Calculated properties

alpha-calcium fluoride, point defect La_Ca, net spin 0 μB at charge +1 and 1 μB at charge 0 / HSE06 (remark: such values missed their lab check) / relaxation energy in charge state +1, from the equilibrium geometry of charge state 0 1.67 eV / S (q = +1, from the q = 0 geometry) 41 / ħω_eff, charge state q = +1, along the +1/0 configuration coordinate 35 meV / ħω_eff, charge state q = 0, along the +1/0 configuration coordinate 35 meV / emission FWHM at 0 K for hole capture in charge state 0 0.63 eV
AlN with dual cation substitution by Mg (16.7%) and Si (16.7%) in the layered-hexagonal (h-BN-type) phase, layers held planar, clamped to the wurtzite phase's (0001) plane at -3% biaxial strain, one quasi-random Al32Mg8Si8N48 cell / LDA (remark: not checked against measurements) / a lattice parameter 3.007 Å / c lattice parameter 4.752 Å
overall reaction ZrI4 (g) + 3SiH3CH3 (g) → ZrSi2 (s) + SiI4 (g) + 3H2 (g) + 3CH4 (g) / optB88-vdW//rev-vdW-DF2 (remark: this method missed its lab check, putting depositions too far uphill) / reaction energy without zero-point or thermal corrections -0.25 eV / ΔG_rxn (200 °C, each gas at 1 bar) -1.43 eV / ΔG_rxn (300 °C, each gas at 1 bar) -1.67 eV / ΔG_rxn (400 °C, each gas at 1 bar) -1.93 eV
amorphous mixed oxide of indium, gallium and zinc in the atomic proportions 1:4:1, Ga atom (neighbours O at 1.84, 1.94, 2.00 and 2.06 Å; H at 1.57 Å; nearest metal Ga at 2.92 Å; 1.57 Å from the defect) at an O vacancy with one H 2.3 Å away (charge 0; as H on metal; the missing O was bonded to 1 In and 2 Ga; the metals nearest to the vacant site are Ga at 1.7 Å, Ga at 2.0 Å, In at 2.2 Å, Zn at 3.1 Å and Ga at 3.2 Å) / r2SCAN (remark: not checked against measurements; a learned potential made the glass; this method's Ga and In couplings were 30 to 70% too small in two measured radicals; the isotropic part lacks core polarization; this form is never the stable one in HSE06) / isotropic ⁶⁹Ga hyperfine interaction A_iso -94.0 MHz / smallest-magnitude principal value of the ⁶⁹Ga hyperfine tensor -77.0 MHz / principal value of A(⁶⁹Ga) with the second-largest magnitude -102 MHz / ⁶⁹Ga hyperfine principal value (largest in magnitude) -105 MHz
Ge(111), with one H on each top Ge atom, etch step (*Ge)Ge(OH)3 + H(g) → *Ge• + GeH(OH)3(g) (H• breaking the last Ge-Ge back bond), 1.25 nm² cell / HSE06-D3(BJ)//r²SCAN+rVV10 (remark: this method missed its lab check on barriers; no saddle was found; semilocal DFT tends to lower or remove radicals' barriers) / overall energy barrier, desorption included (largest energy rise from any state to any later state) 0.41 eV
the reaction CH3CCCCH2* → CH3CC* + CH2C* on Al/Rh-terminated RhAl(110) precovered with 4.9 AlCl per nm², 1.01 nm² cell / rev-vdW-DF2 (remark: this method missed its lab check on clean surfaces' barriers) / transition-state energy relative to the separately adsorbed products 1.12 eV / transition-state destabilization relative to the clean surface, both energies referenced to the gas (positive = less stable) 0.73 eV
first transition state in the aqueous cleavage of the Si-H bond of Si(SiH3)2(OH)-H (a cluster model of silicon) by OH⁻ with N(CH3)4⁺, 3 further explicit waters, etchant at 1 mol/L, its parts already together, associative path; at this point: Si-O forms and H transfer / ωB97M-V/SMD//B3LYP-D4 / WBI of the Si–H bond to the leaving group 0.92 / intrinsic atomic orbital partial charge on the central silicon atom 0.68 e / charge of the departing H atom in the intrinsic atomic orbital basis -0.15 e / Si-O Wiberg bond order (forming bond) 0.12
wurtzite AlN [P63mc], B on N's site, charge +4, B relaxed off the site, like an interstitial beside a vacancy / r²SCAN + T-matrix (remark: not checked against measurements; the defect's scattering is probably a little low; a charged defect's resonance can depend on the cell's size) / frequency of the lowest phonon-scattering resonance, sharp or broad, determined from scattering phase shifts 4.3 THz
the reaction Ni(CH3CH(CH2)CH3)Cl* + H* → NiCl* + CH3CH(CH3)CH3* on Al-terminated NiAl(100) / harmonic transition-state theory on r²SCAN+rVV10//rev-vdW-DF2 (remark: the same calculation in rev-vdW-DF2 missed its lab check on barriers) / log10 of the forward rate constant in s⁻¹ at 200 °C, per site at unit coverages 1.9 / log10 of the forward rate constant in s⁻¹ at 300 °C, per site at unit coverages 3.9 / log10 of the forward rate constant in s⁻¹ at 400 °C, per site at unit coverages 5.4 / log10 of the reverse rate coefficient in s⁻¹ per surface site at 300 °C, for unit coverages of the reacting species 8.3
gaseous Zr(NH2)2, name: diamidozirconium / G0W0@ωB97X-D3(BJ)//ωB97X-D3(BJ) (remark: not checked against measurements; a ground state's spin is unsure; spin-contaminated) / ionisation energy of occupied level 7, counted from the highest, degenerate levels grouped 16.1 eV / ionisation energy of occupied level 8, counted from the highest, degenerate levels grouped 25.6 eV / ionisation energy of occupied level 9, counted from the highest, degenerate levels grouped 36.4 eV
rutile-phase GeO2 (space group P42/mnm) with 6.25% of the Ge atoms replaced by Mo (2.2×10²¹ cm⁻³), periodic array of neutral dopants, at the undoped r2SCAN lattice, no spin-orbit coupling / LAK on r²SCAN geometries (remark: not checked against measurements) / dopant-induced VB edge shift (host-core reference) -0.031 eV / Bloch spectral weight of the VB edge 99 % / molybdenum character of the valence band edge 0.2 % / VB edge exchange splitting (minority spin minus majority spin) 0.015 eV / energy shift of the bottom of the conduction band on doping, with the cores of the host atoms lined up 0.284 eV / Bloch spectral weight of the CB edge 91 %
surface reaction CH3C(C)CH2* → CH2C(C)CH2* + H* on aluminum-terminated D023-ZrAl3(110) / harmonic transition-state theory on rev-vdW-DF2 (remark: this method missed its lab check on barriers) / log10 of the rate constant of the forward reaction in s⁻¹ at 200 °C 2.6 / log10 of the rate constant of the forward reaction in s⁻¹ at 300 °C 4.4 / log10 of the rate constant of the forward reaction in s⁻¹ at 400 °C 5.7 / log10 of the reverse rate coefficient in s⁻¹ per surface site at 300 °C, for unit coverages of the reacting species 3.6
VN [P-6m2], dissolved Si, rich limits set by the pure elements or spontaneous vacancies, ignoring other compounds / PBEsol on r²SCAN geometries (remark: the same calculation in r2SCAN missed its lab check; this route is in doubt) / equilibrium activation energy Q for diffusion via V vacancies in the V-rich limit, measured from its lowest-energy site 7.02 eV / equilibrium activation energy for diffusion by the N vacancy mechanism, relative to its most stable site (V-rich limit) 4.74 eV / equilibrium activation energy for diffusion by the V vacancy mechanism, relative to its most stable site (N-rich limit) 4.26 eV / Q (V_N mechanism, equilibrium, N-rich, from the most stable site) 13.01 eV
palladium monosilicide [Pnma], MnP-type structure, axes b < a < c, in tension along [010], other stresses relaxed / r2SCAN (remark: past the first instability in r2SCAN) / dilatation at 15% applied strain in tension 3.5 % / dilatation at 17.5% applied strain in tension 3.8 % / dilatation at 20% applied strain in tension 3.5 % / dilatation at 21.2% applied strain in tension 3.3 % / dilatation at 22.5% applied strain in tension 2.9 %
reaction Ni(CH2CHCH2)(Cp)* + H* → Ni(Cp)* + CH3CHCH2* on Ni-terminated δ-Ni2Si(100) (axes b < a < c) precovered with 7.6 H per nm², 1.05 nm² cell / rev-vdW-DF2 (remark: the layer rearranges into a higher form than its reference, and a lower one may exist; the barrier may be too low, as DFT didn't follow the whole path; DFT didn't follow the whole path) / stretched Ni-C bond length in the TS geometry (bond breaking) 2.13 Å / C-H bond length in the transition state (forming bond) 1.61 Å / modulus of the imaginary harmonic frequency of the transition structure on a rigid slab 380 1/cm / net QTAIM charge on the adsorbate in the transition state -0.34 e / ZPE difference between transition state and initial state -0.02 eV
bare GaN(10-10) surface, reaction AsH3(g) → AsH2* + H* (dissociative adsorption; AsH2 goes to the Ga atom and H to the N atom) at two top atoms that face each other across a trough (bare Ga and bare N), 1.32 nm² cell / rev-vdW-DF2//r²SCAN+rVV10 (remark: r2SCAN+rVV10 missed its lab check on barriers) / activation barrier from the adsorbed state 0.23 eV / TS energy vs. separated reactants -0.50 eV / reverse reaction barrier 1.33 eV